Simulation summary

Formula  System  Theory  Remark  Result
aqueous reaction H8N4Si2 (SMILES N[Si]1(N)N[SiH2]N1) + H3PO4 → Si(NH2)2(NHSiH2NH2)(OP(O)(OH)2)  1 molar in pure water, molecules treated as undissociated, explicit solvent omitted  LC-ωPBE-D3(BJ)/SMD//B3LYP-D4  checked against only a few measurements  Gibbs energy of reaction at 25 °C -133.4 kJ/mol
tBuSH adsorbed on bare Cu(111)  coverage 1.14 × 10¹⁴ cm⁻², molecular state  rev-vdW-DF2  -  shortest bond from adsorbate S to surface Cu 2.34 Å
loss of one I atom from adsorbed SiI2 to the surface, forming SiI* and I*, on Si-terminated WSi2(112) in the tetragonal phase  -  optB88-vdW//rev-vdW-DF2  not checked against measurements; a pose with a barely broken bond is lower  reaction energy (each species adsorbed separately) -0.32 eV
amorphous multicomponent oxide with In, Ga and Zn cations in a mole ratio of 2:1:2  Zn atom (bonded to 4 O at 1.92 to 2.06 Å), non-defective cell, melt-quench realization 4  LAK on r2SCAN geometries  such values missed their lab check; a learned potential made the glass; the sign means little, as η is near 1  quadrupole coupling C_Q of ⁶⁷Zn 12.2 MHz